Simulation summary

Within DFT-PBE, ScBN2 (Cm) (+2% biaxial strain in the (001) plane) is found to have an atomic volume of 10.0 Å³/atom.